We ran DFT (PBE) on Ba2PbWO6 in I4/m and found that its electron band mass is 0.65 m_0.